First-principles data

Within r2SCAN+D3(BJ), a neutral Sr vacancy in SrGa2O4 (I-42d) (28-atom cell, from the pure elements) is found to have an E_f of 9.9 eV. A (11-20)-oriented surface of TiPt2Al4 (R-3m) (10.7 Å film) was studied in HSE06 (remark: doubtful), where its E_vac − E_F equals 4.6 eV. Within PET-OMat-S (machine-learned potential), TiNb2TaCo4Si4 (Pmm2) is found to have an atomic volume of 14 Å3/atom. A (0 0 1)-oriented surface of YBiO4 (P2/c) (5.4 Å film) was studied in HISS, where its E_vac − E_VBM equals 9.0 eV. Within HISS, a (11-20)-oriented surface of MgPbSnS3 (P3m1) (7.9 Å film) is found to have an EA of 3.1 eV. Within r2SCAN, Y6GaAs2Se3 (C2/m) is found to have a length of lattice vector a of 18.00 angstrom, a b lattice parameter of 4.070 angstrom and a c-axis lattice parameter of 8.308 angstrom. Within PET-OMAD-S (machine-learned potential), LaPtPdIn (P63mc) is found to have a C44 of 26.08 GPa, a Poisson's ratio (Voigt–Reuss–Hill average) of 0.373, a polycrystalline P-wave velocity of 3.509 km s⁻¹, a shear sound speed (polycrystalline) of 1.577 km s⁻¹ and a Debye characteristic temperature from elastic data of 190.1 K. Y2Sc4Sn3O2 (I4/mmm) was studied in PBEsol, where its D(E) averaged from about 0.4 eV below to about 0.4 eV above E_F equals 0.524 states/eV per atom, its Hill shear modulus equals 54.84 GPa, its E_VRH equals 136.7 GPa, its C11 equals 163.8 GPa, its C12 equals 75.93 GPa and its C13 equals 42.53 GPa. A vanadium-for-Mo substitution (next to 12 Fe and 4 Mo) in ScMo3Fe8 (P3m1) (1 in 9) was studied in r2SCAN (remark: doubtful), where its D(E) averaged from about 0.4 eV below to about 0.4 eV above E_F equals 0.814 states/eV per atom, its DOS spin polarization near E_F equals 15.13 %, its net spin magnetic moment per cell equals 55.91 Bohr magnetons and its maximum site-projected spin moment equals 2.720 Bohr magnetons. Within HSE06, a (1 0 0)-oriented surface of SrMgZn2F8 (Cmmm) (10.1 Å film) is found to have a theoretical direct gap E_g,dir of 5.918 eV. Within HSE06, Ag4CdGe2S7 (Cc) (remark: doubtful: it includes the strain energy of another functional's geometry) is found to have a ΔH_f of -0.4 eV per atom. Within WC, Ag12AlGa5 (P-62m) (remark: doubtful: it includes the strain energy of another functional's geometry) is found to have an enthalpy of mixing ΔH_mix from the P-62m end members Ag2Al and Ag2Ga of -1.737 meV atom⁻¹. The neutral Ge vacancy (site 2 of 2) in Sc2Ge2Te5 (R3m) (36-atom cell, from the pure elements) was studied in r2SCAN+SOC (remark: doubtful: it includes the strain energy of another functional's geometry), where its E_f equals 0.2 eV. Within MACE-MPA-0+D3(BJ) (machine-learned potential), Sc2InN3 (Pmmn) is found to have an atomic volume of 12 Å3/atom. Within LDA (VWN), Cr2CoGe (F-43m) (remark: doubtful) is found to have a net magnetization of 0.3 μ_B/atom. Within r2SCAN, WNi3Ru (Cm) is found to have a theoretical electronic band gap of 0.0 eV.